Crystal, Method, Remark, Adatom binding energy relative to the free atom (negative = bound) [eV]
"adsorbed Ta monomer on compressively strained Al(111) (3%, biaxial)", RPBE, "the same calculation in r2SCAN+rVV10 missed its lab check on metal adatoms; the adatom is metastable, as it's lower once it enters or rearranges the surface", -4.466
isolated W adatom on Ru(0001) with 25% Au in the top layer, r2SCAN+rVV10, this method missed its lab check on metal adatoms; the slab's magnetism may be an artefact; the added element's arrangement is assumed, -6.921